{"formula": "tetragonal NaAl3P2Se2", "sg": "P-4m2", "xc": "DD-RSH-CAM with spin-orbit coupling", "calculated band gap [eV]": 3.09}
{"formula": "chalcopyrite LiAlTe2", "xc": "HSEsol", "calculated band gap [eV]": 2.96}
{"formula": "tetragonal AgCuBr2", "sg": "I-42d", "xc": "DD-r2SCANH with spin-orbit coupling", "calculated band gap [eV]": 2.51}
{"formula": "rhombohedral CsZn3ScTe5", "sg": "R3m", "xc": "DFT (r2SCAN)", "calculated band gap [eV]": 1.16}